Relaxed structures from a DFT study of O on P's site at the P core of the perfect 60° dislocation in InP (F-43m)

They can include metastable forms and reference structures, such as a clean host or a free molecule. Learned potentials proposed many of the starting structures, and made any amorphous part.

The defect in the dipole's cell (In288OP287, charge -1), relaxed in r2SCAN:
576
Lattice="19.6787 -20.5315 -0.9592 23.5939 20.5315 0.4259 0 0 16.707" pbc="T T T"
P 23.923 -3.848 -0.062
In 19.035 -2.979 -0.065
In 26.338 -2.992 -0.058
P 16.69 -3.89 0.045
P 21.712 -7.259 0.123
P 29.091 -7.191 0.136
In 24.119 -6.409 0.09
P 31.575 -3.566 0.092
P 21.509 -17.534 0.212
In 23.967 -16.658 0.204
P 24.136 -14.092 0.224
In 26.586 -13.265 0.229
P 26.644 -10.677 0.191
In 21.781 -9.819 0.2
In 29.079 -9.805 0.216
In 16.912 -6.426 0.206
In 31.519 -6.222 0.194
In 16.805 -16.68 0.272
P 16.95 -14.126 0.339
In 19.346 -13.243 0.264
P 19.38 -10.686 0.261
P 11.402 -0.728 0.284
In 14.629 -9.851 0.398
P 14.554 -7.323 0.406
In 34.2 -2.889 0.414
P 12.241 -10.69 0.538
In 11.91 -3.197 0.463
In 9.846 -6.347 0.63
P 42.134 -0.464 0.587
In 37.467 0.444 0.618
O 9.858 -4.132 0.693
P 34.999 -0.407 0.697
P 7.476 -7.241 0.763
P 37.997 2.968 0.773
In 5.34 -2.933 0.936
In 33.446 4.073 0.943
In 35.852 7.321 0.892
P 33.439 6.581 1.004
P 6.011 -0.446 1.143
In 1.309 0.467 1.109
P 31.089 3.19 1.072
In 31.06 10.753 1.105
In 8.528 0.392 1.175
P 9.208 2.888 1.191
In 28.675 7.387 1.176
P 28.658 9.919 1.207
In 11.795 3.6 1.286
P 11.773 6.245 1.257
P 26.327 6.443 1.303
In 14.189 7.203 1.321
P 14.209 9.82 1.257
P 21.487 9.811 1.342
In 16.644 10.672 1.325
In 23.883 10.693 1.307
P 23.952 13.25 1.346
P 16.727 13.257 1.328
In 26.344 14.152 1.299
P 16.859 2.943 1.448
In 26.451 3.893 1.356
P 19.115 6.384 1.383
In 21.517 7.249 1.37
In 19.173 14.096 1.367
P 19.41 16.659 1.437
P 26.542 16.7 1.395
In 21.867 17.547 1.439
P 14.921 -0.559 1.477
P 24.112 2.966 1.468
In 19.263 3.818 1.474
In 17.266 0.395 1.635
P 22.16 -0.462 1.721
P 29.317 -0.418 1.713
In 24.526 0.43 1.709
P 20.267 -3.852 2.04
In 22.652 -2.99 2
In 31.418 0.86 2.024
P 27.672 -3.802 2.066
In 15.419 -3.019 2.082
In 30.12 -2.899 2.119
P 25.374 -7.247 2.191
In 20.489 -6.402 2.205
In 27.798 -6.381 2.208
In 20.351 -16.662 2.307
P 20.522 -14.103 2.347
In 22.941 -13.235 2.315
P 22.992 -10.669 2.29
P 30.279 -10.727 2.318
In 25.416 -9.823 2.273
P 18.11 -7.278 2.296
P 32.732 -7.162 2.305
P 17.931 -17.57 2.352
In 15.806 -13.236 2.438
In 18.193 -9.825 2.355
P 15.809 -10.697 2.475
In 13.371 -6.509 2.517
In 35.204 -6.385 2.454
P 13.124 -3.996 2.51
P 35.399 -3.805 2.508
In 11.024 -9.839 2.608
In 37.915 -2.993 2.572
P 10.98 -7.309 2.671
In 8.918 -3.265 2.673
P 38.56 -0.48 2.7
In 41.011 0.431 2.683
In 34.046 0.688 2.826
In 6.289 -6.437 2.869
P 6.48 -3.912 2.933
In 36.945 3.932 2.874
P 34.553 3.173 3.009
P 37.008 6.462 2.964
In 32.258 7.391 3.104
P 9.557 -0.806 3.211
P 2.438 -0.425 3.195
In 4.902 0.468 3.233
In 29.914 4.057 3.17
P 29.87 6.568 3.25
P 32.217 9.906 3.179
P 5.471 2.993 3.25
In 7.988 3.785 3.282
P 8.105 6.372 3.282
In 10.571 7.183 3.334
In 13.008 10.744 3.331
In 27.452 10.73 3.305
In 13.574 0.267 3.445
P 13.146 2.842 3.396
P 27.644 3.019 3.449
P 15.454 6.367 3.427
In 25.115 7.284 3.394
P 17.864 9.811 3.419
P 25.075 9.834 3.386
In 20.283 10.668 3.432
P 27.491 13.266 3.369
In 22.782 14.116 3.444
In 15.561 3.781 3.504
In 22.896 3.84 3.545
P 22.738 6.395 3.46
In 17.875 7.234 3.462
P 20.366 13.235 3.453
P 23.018 16.672 3.522
In 25.437 17.591 3.502
P 20.517 2.963 3.58
P 18.538 -0.46 3.766
P 25.757 -0.469 3.831
In 20.913 0.42 3.776
In 28.076 0.504 3.764
P 23.921 -3.849 4.112
In 19.012 -2.982 4.095
In 26.336 -2.992 4.118
P 16.656 -3.884 4.189
P 21.71 -7.258 4.3
P 29.091 -7.191 4.314
In 24.118 -6.41 4.267
P 31.574 -3.566 4.27
P 21.511 -17.534 4.391
In 16.804 -16.681 4.45
In 23.97 -16.661 4.384
P 24.138 -14.094 4.403
In 26.588 -13.265 4.408
In 19.345 -13.243 4.442
P 19.379 -10.687 4.439
P 26.645 -10.677 4.369
In 21.78 -9.819 4.378
In 29.08 -9.805 4.394
In 16.905 -6.417 4.379
In 31.519 -6.222 4.37
P 11.419 -0.634 4.381
P 16.948 -14.126 4.516
In 14.62 -9.854 4.574
P 14.552 -7.325 4.593
In 34.202 -2.891 4.589
P 12.222 -10.667 4.682
In 12.041 -3.086 4.661
In 9.827 -6.607 4.831
P 42.136 -0.463 4.766
In 37.466 0.443 4.796
P 7.413 -7.328 4.941
P 9.772 -4.123 4.889
P 34.998 -0.408 4.873
P 37.996 2.967 4.948
In 5.436 -2.935 5.058
In 33.444 4.076 5.118
In 35.846 7.34 5.055
P 31.088 3.191 5.246
P 33.437 6.585 5.177
P 6.062 -0.45 5.304
In 8.608 0.332 5.301
In 1.313 0.467 5.289
In 31.011 10.69 5.288
P 9.225 2.862 5.355
P 11.777 6.252 5.434
In 28.658 7.354 5.353
P 14.211 9.825 5.435
P 28.617 9.878 5.385
In 11.796 3.607 5.46
In 26.445 3.879 5.533
P 26.31 6.425 5.48
In 14.191 7.21 5.499
In 21.521 7.253 5.545
P 21.491 9.815 5.518
In 16.646 10.676 5.503
In 23.888 10.696 5.481
P 16.73 13.26 5.506
P 23.961 13.252 5.52
In 19.175 14.098 5.546
In 26.354 14.156 5.471
P 26.607 16.7 5.547
P 16.861 2.955 5.625
P 24.106 2.957 5.645
In 19.267 3.825 5.65
P 19.118 6.39 5.559
P 19.412 16.661 5.617
In 21.869 17.547 5.621
P 14.923 -0.551 5.655
In 17.265 0.407 5.814
P 22.157 -0.465 5.899
P 29.316 -0.417 5.888
In 24.523 0.423 5.886
P 20.255 -3.852 6.205
P 27.669 -3.803 6.241
In 22.644 -2.994 6.171
In 31.417 0.861 6.198
In 15.492 -3.002 6.285
In 30.117 -2.898 6.297
P 25.373 -7.249 6.367
In 20.485 -6.401 6.38
In 27.797 -6.381 6.385
P 17.929 -17.57 6.53
In 20.35 -16.663 6.486
P 20.521 -14.104 6.525
In 22.941 -13.238 6.492
P 22.991 -10.671 6.467
P 30.28 -10.727 6.495
In 18.187 -9.822 6.528
In 25.416 -9.825 6.452
P 18.104 -7.274 6.468
P 32.732 -7.161 6.483
In 15.802 -13.235 6.614
In 35.205 -6.383 6.632
P 15.803 -10.696 6.651
In 13.36 -6.481 6.691
P 13.215 -3.961 6.708
P 35.399 -3.803 6.687
In 11.045 -9.906 6.813
In 37.916 -2.992 6.752
P 11.014 -7.399 6.892
P 38.559 -0.478 6.879
In 41.011 0.43 6.861
In 6.286 -6.442 7.048
In 34.045 0.689 7.001
In 36.942 3.94 7.045
In 8.781 -3.181 7.062
P 37.001 6.471 7.128
P 6.383 -3.91 7.164
P 34.552 3.173 7.183
In 29.912 4.048 7.348
In 32.254 7.377 7.284
P 2.46 -0.43 7.364
In 4.932 0.451 7.394
P 5.481 2.982 7.423
In 7.998 3.77 7.442
P 29.865 6.557 7.428
P 32.216 9.889 7.355
P 9.531 -0.745 7.454
P 8.11 6.362 7.455
In 10.571 7.183 7.51
In 13.008 10.746 7.509
In 27.442 10.726 7.486
P 27.484 13.262 7.548
In 13.567 0.264 7.625
P 13.144 2.84 7.572
P 27.641 3.011 7.627
P 15.455 6.368 7.604
P 22.735 6.395 7.637
In 17.876 7.235 7.639
In 25.111 7.281 7.572
P 17.866 9.812 7.596
P 25.067 9.831 7.565
In 20.285 10.67 7.608
P 20.372 13.236 7.629
In 22.789 14.117 7.617
In 15.559 3.782 7.682
In 22.896 3.839 7.722
P 23.045 16.671 7.688
In 25.475 17.584 7.652
P 20.516 2.966 7.757
P 18.54 -0.459 7.943
In 28.074 0.497 7.941
P 25.755 -0.473 8.009
In 20.913 0.423 7.953
P 23.916 -3.85 8.286
In 19.045 -2.976 8.285
In 26.332 -2.996 8.293
In 24.116 -6.41 8.442
P 16.701 -3.88 8.391
P 31.574 -3.567 8.445
P 26.646 -10.685 8.545
P 21.708 -7.257 8.474
P 29.09 -7.193 8.49
In 31.518 -6.222 8.548
P 21.515 -17.541 8.565
In 16.801 -16.679 8.626
In 23.975 -16.671 8.556
P 24.14 -14.102 8.577
In 26.591 -13.277 8.583
In 19.342 -13.241 8.616
P 19.375 -10.684 8.613
In 21.777 -9.818 8.552
In 29.079 -9.808 8.571
In 16.908 -6.417 8.559
P 11.423 -0.638 8.589
P 16.945 -14.124 8.692
In 14.621 -9.848 8.752
P 14.552 -7.318 8.763
In 12.056 -3.086 8.821
In 34.199 -2.887 8.768
P 12.24 -10.706 8.887
P 42.145 -0.465 8.939
In 9.822 -6.612 8.997
In 37.463 0.452 8.972
P 7.411 -7.334 9.118
P 9.795 -4.127 9.149
P 34.996 -0.404 9.051
P 37.99 2.977 9.124
In 35.855 7.309 9.244
In 5.373 -2.935 9.282
In 33.444 4.068 9.296
P 31.088 3.182 9.423
P 33.438 6.575 9.356
P 6.048 -0.454 9.496
In 8.579 0.374 9.518
In 1.324 0.457 9.458
P 9.217 2.885 9.547
In 28.656 7.351 9.529
In 31.013 10.683 9.46
In 11.797 3.604 9.637
P 11.776 6.25 9.611
P 14.211 9.824 9.612
P 28.617 9.875 9.561
In 26.444 3.878 9.71
P 19.117 6.388 9.737
P 26.308 6.423 9.657
In 14.19 7.208 9.676
In 21.519 7.251 9.724
P 21.487 9.813 9.696
In 16.647 10.675 9.679
In 23.883 10.694 9.661
P 23.956 13.25 9.7
P 16.732 13.26 9.682
In 19.178 14.098 9.72
In 26.349 14.151 9.651
P 26.563 16.698 9.747
P 14.922 -0.557 9.833
P 16.86 2.953 9.802
P 24.104 2.957 9.822
In 19.265 3.823 9.828
P 19.426 16.66 9.79
In 21.892 17.543 9.79
In 17.264 0.405 9.99
P 22.155 -0.465 10.077
P 29.315 -0.422 10.066
In 24.521 0.423 10.064
P 20.266 -3.852 10.397
P 27.668 -3.805 10.417
In 22.651 -2.993 10.354
In 31.418 0.854 10.377
P 25.372 -7.249 10.542
In 15.498 -3.005 10.469
In 30.117 -2.903 10.471
P 22.99 -10.671 10.64
In 25.416 -9.825 10.623
P 18.108 -7.276 10.647
In 20.488 -6.402 10.558
In 27.796 -6.383 10.56
P 17.931 -17.57 10.703
In 20.351 -16.663 10.655
P 20.521 -14.104 10.697
In 22.941 -13.238 10.663
P 30.28 -10.731 10.672
In 18.188 -9.823 10.707
P 32.733 -7.163 10.659
In 15.802 -13.235 10.792
P 15.804 -10.696 10.828
In 35.205 -6.384 10.807
In 13.363 -6.481 10.864
P 13.218 -3.962 10.883
P 35.402 -3.804 10.859
In 37.919 -2.992 10.919
In 11.048 -9.908 10.996
P 38.561 -0.477 11.049
In 41.014 0.43 11.031
P 11.016 -7.401 11.064
In 6.287 -6.446 11.225
In 34.046 0.689 11.182
In 36.942 3.936 11.232
In 8.782 -3.181 11.295
P 37.003 6.466 11.326
P 6.385 -3.915 11.359
P 34.551 3.173 11.365
P 2.451 -0.43 11.548
In 29.913 4.046 11.525
In 32.255 7.375 11.46
P 32.218 9.887 11.53
P 9.529 -0.745 11.645
In 4.92 0.451 11.581
P 5.476 2.98 11.606
In 7.994 3.766 11.642
P 8.109 6.358 11.64
P 29.866 6.555 11.603
In 10.572 7.177 11.69
P 25.067 9.829 11.743
In 13.007 10.743 11.686
In 27.442 10.724 11.662
P 27.484 13.261 11.727
In 13.555 0.26 11.793
P 13.138 2.837 11.751
P 27.642 3.012 11.803
P 15.453 6.365 11.781
P 22.733 6.392 11.815
In 17.874 7.233 11.816
In 25.11 7.279 11.75
P 17.864 9.81 11.774
In 20.283 10.668 11.786
P 20.369 13.235 11.807
In 22.786 14.116 11.797
P 20.514 2.962 11.935
In 15.554 3.778 11.858
In 22.893 3.837 11.899
P 23.041 16.671 11.879
In 25.47 17.582 11.863
P 18.534 -0.463 12.122
In 20.909 0.419 12.131
In 28.075 0.499 12.118
P 25.756 -0.473 12.185
P 23.921 -3.85 12.466
In 19.036 -2.979 12.469
In 26.335 -2.995 12.472
In 24.118 -6.411 12.619
P 16.689 -3.883 12.585
P 31.573 -3.567 12.622
P 21.51 -17.534 12.74
In 23.969 -16.661 12.73
P 26.644 -10.678 12.72
In 21.779 -9.82 12.728
In 29.08 -9.807 12.746
P 21.71 -7.259 12.652
P 29.09 -7.192 12.666
In 16.913 -6.418 12.737
In 31.519 -6.223 12.723
In 16.804 -16.681 12.801
P 24.137 -14.094 12.752
In 26.587 -13.266 12.756
In 19.344 -13.243 12.792
P 19.378 -10.687 12.789
P 11.423 -0.637 12.782
P 16.948 -14.126 12.868
In 14.622 -9.852 12.929
P 14.559 -7.324 12.933
In 34.202 -2.891 12.94
In 12.06 -3.088 12.991
P 12.231 -10.678 13.087
P 42.137 -0.464 13.115
In 37.468 0.443 13.147
In 9.833 -6.615 13.167
P 34.999 -0.409 13.227
P 7.418 -7.333 13.294
P 37.996 2.966 13.303
P 9.804 -4.133 13.383
In 35.85 7.331 13.432
In 5.427 -2.948 13.499
In 33.445 4.076 13.476
P 33.438 6.583 13.537
In 1.312 0.467 13.634
P 31.088 3.192 13.605
In 31.015 10.684 13.632
P 6.038 -0.455 13.684
In 8.57 0.328 13.726
P 9.213 2.849 13.74
In 28.658 7.352 13.705
P 28.62 9.876 13.737
In 11.788 3.586 13.822
P 11.774 6.238 13.791
P 26.31 6.423 13.834
P 14.209 9.819 13.789
In 23.885 10.693 13.838
In 26.349 14.153 13.827
In 26.446 3.878 13.887
P 19.113 6.383 13.914
In 14.186 7.201 13.855
In 21.516 7.248 13.901
P 21.488 9.811 13.874
In 16.644 10.672 13.857
P 16.729 13.258 13.859
P 23.957 13.25 13.878
In 19.174 14.097 13.897
P 26.598 16.697 13.946
P 14.902 -0.568 14.014
P 16.852 2.943 13.979
P 24.106 2.957 13.999
In 19.259 3.817 14.005
P 19.412 16.661 13.966
In 21.869 17.546 13.966
P 29.317 -0.417 14.243
In 17.249 0.394 14.168
In 24.524 0.423 14.24
P 22.159 -0.467 14.252
In 22.654 -2.994 14.531
P 20.269 -3.854 14.574
P 27.67 -3.803 14.595
In 30.118 -2.898 14.65
In 31.418 0.862 14.553
P 25.373 -7.247 14.72
In 20.49 -6.403 14.736
In 27.798 -6.381 14.737
In 15.47 -3.01 14.662
In 20.35 -16.661 14.835
In 22.941 -13.235 14.842
P 22.991 -10.669 14.818
P 30.279 -10.729 14.848
In 25.415 -9.823 14.802
P 18.111 -7.28 14.824
P 32.731 -7.163 14.836
P 17.93 -17.57 14.881
P 20.522 -14.103 14.875
In 18.193 -9.826 14.883
In 15.806 -13.237 14.968
P 15.809 -10.698 15.004
In 13.375 -6.492 15.029
In 35.203 -6.385 14.984
P 35.396 -3.805 15.038
P 13.176 -3.98 15.076
In 37.913 -2.993 15.099
In 11.037 -9.854 15.197
P 38.56 -0.481 15.23
In 41.011 0.431 15.21
P 11.004 -7.329 15.274
In 6.276 -6.465 15.398
In 34.046 0.687 15.356
In 36.945 3.932 15.404
P 34.554 3.171 15.54
P 37.008 6.461 15.497
P 6.442 -3.94 15.589
In 8.86 -3.278 15.596
In 32.259 7.39 15.641
P 2.437 -0.426 15.722
In 29.914 4.058 15.705
P 32.222 9.906 15.709
In 4.899 0.468 15.755
P 5.47 2.993 15.78
In 7.985 3.786 15.804
P 8.105 6.372 15.811
P 29.871 6.569 15.782
In 27.447 10.721 15.841
P 9.5 -0.818 15.875
P 13.124 2.795 15.934
In 10.571 7.18 15.861
In 25.113 7.281 15.927
P 17.86 9.802 15.95
P 25.07 9.83 15.92
In 13.007 10.744 15.861
P 27.477 13.257 15.905
In 13.533 0.21 15.993
P 27.645 3.018 15.981
In 15.541 3.755 16.038
P 15.446 6.347 15.958
P 22.736 6.394 15.991
In 17.867 7.223 15.993
In 20.279 10.664 15.962
P 20.365 13.231 15.983
In 22.781 14.114 15.972
P 23.019 16.67 16.048
In 25.437 17.59 16.019
P 20.516 2.963 16.11
In 22.895 3.838 16.075
P 18.539 -0.464 16.293
In 20.912 0.42 16.305
In 28.077 0.503 16.295
P 25.759 -0.47 16.363
